Computed values

At the harmonic transition-state theory on r2SCAN+rVV10//rev-vdW-DF2 level, the reaction Ir(C2H4)2(Cp)* → Ir(cyclo[CCHCHCHCH])(C2H4)2* + H* on Ir(211) precovered with 7.7 O per nm² (1.82 nm² surface supercell) (remark: the same calculation in rev-vdW-DF2 missed its lab check on clean surfaces' barriers; any barrier to entering the layer is left out; may be too fast, as any rise to the separated fragments isn't counted) shows a log10(reaction probability per collision from the gas) at 300 °C, site blocking by the layer ignored of 0.0.

According to harmonic transition-state theory on RPBE//rev-vdW-DF2, CH$_{3}$CH$_{2}$I* dissociation to CH$_{2}$CH$_{2}$I* + H* on O/Ru(0001) with 9.8 O atoms/nm² (1.02 nm² surface supercell) (remark: the barrier may be too high, as the path starts above the reactants' lowest state; any barrier to entering the layer is left out) has a log10(reaction probability per collision from the gas) at 300 °C, site blocking by the layer ignored of -17.7.

At the harmonic transition-state theory on optB88-vdW//rev-vdW-DF2 level, the reaction Mo((CH3)3CN)2Cl2* → Mo(CH3C(CH2)(CH3)N)((CH3)3CN)Cl2* + H* on Mo(110) precovered with 3.4 C2H5 per nm² (1.75 nm² surface supercell) (remark: the same calculation in rev-vdW-DF2 missed its lab check on clean surfaces' barriers; may be too fast, as any rise to the separated fragments isn't counted) shows a log10(reaction probability per collision from the gas) at 300 °C, site blocking by the layer ignored of 0.0.

According to harmonic transition-state theory on optB88-vdW//rev-vdW-DF2, the reaction SiHCl3* → SiCl3* + H* on Si-terminated CoSi2(111) precovered with 6.3 CH2CHCH2 per nm² (1.12 nm² cell) (remark: the same calculation in rev-vdW-DF2 missed its lab check on clean surfaces' barriers; the barrier may be too high, as the path starts above the reactants' lowest state; the surface itself rearranges; the layer rearranges into a higher form than its reference, and a lower one may exist; the search may have missed a lower arrangement of the layer; the barrier may be too low, as DFT didn't follow the whole path; may be too fast, as any rise to the separated fragments isn't counted) has a log10(reaction probability per collision from the gas) at 300 °C, site blocking by the layer ignored of -16.1.

At the harmonic transition-state theory on rev-vdW-DF2 level, the decomposition of surface-bound HCHO to surface-bound CH$_{2}$ and O on Rh(111) with 3.0 coadsorbed PF$_{3}$ per nm² (1.01 nm² surface supercell) (remark: this method missed its lab check on clean surfaces' barriers; any barrier to entering the layer is left out) shows a log10(reaction probability per collision from the gas) at 300 °C, site blocking by the layer ignored of -3.5.

According to harmonic transition-state theory on optB88-vdW//rev-vdW-DF2, the reaction MoCl4* → MoCl3* + Cl* on Si-terminated tetragonal MoSi2(112) precovered with 16.9 Si per nm² (1.24 nm² cell) (remark: the same calculation in rev-vdW-DF2 missed its lab check on clean surfaces' barriers; the layer has a lower arrangement that the search missed; the surface itself rearranges; counts from the reactant's rearranged layer; the barrier may be too low, as DFT didn't follow the whole path; may be too fast, as any rise to the separated fragments isn't counted) has a log10 of the reaction probability per incident gas molecule at 300 °C of 0.0.

According to harmonic transition-state theory on RPBE//rev-vdW-DF2, Ru(CO)$_{5}$* → Ru(CO)$_{4}$* + CO* on Al-terminated RuAl(100) with 6.2 CH$_{3}$ nm⁻² preadsorbed (1.61 nm² surface supercell) (remark: may be too fast, as any rise to the separated fragments isn't counted) has a log10(reaction probability per collision from the gas) at 300 °C, site blocking by the layer ignored of -35.2.

At the harmonic transition-state theory on rev-vdW-DF2 level, the dissociation of adsorbed NiCl$_{2}$ into adsorbed NiCl and Cl on Al/Ni-terminated NiAl(110) with 12.8 preadsorbed Al atoms per nm² (0.94 nm² surface supercell) (remark: this method missed its lab check on clean surfaces' barriers) shows a log10 of the reaction probability per incident gas molecule at 300 °C of 0.0.